Computed values

lone Co adatom at a step of Au(100) whose edge runs along a close-packed row by PBEsol (remark: the same calculation in r2SCAN+rVV10 missed its lab check on barriers) → hopping barrier on the upper terrace 1.084 eV, hopping barrier along the step's foot 0.675 eV, barrier for descending the step by a hop, from its upper edge 1.295 eV, Ehrlich-Schwoebel barrier by a hop (descent saddle less terrace saddle) 0.202 eV, barrier for descending the step by exchange, from its upper edge 0.336 eV, Ehrlich-Schwoebel barrier by exchange (descent saddle less terrace saddle) -0.757 eV
a single Fe adatom at an A step (with a square microfacet) of Ir(111) by PBEsol (remark: the same calculation in r2SCAN+rVV10 missed its lab check on barriers) → hopping barrier on the upper terrace 0.285 eV, hopping barrier along the step's foot 0.881 eV, barrier for descending the step by a hop, from its upper edge 0.475 eV, Ehrlich-Schwoebel barrier by a hop (descent saddle less terrace saddle) 0.166 eV, barrier for descending the step by exchange, from its upper edge 0.928 eV, Ehrlich-Schwoebel barrier by exchange (descent saddle less terrace saddle) 0.619 eV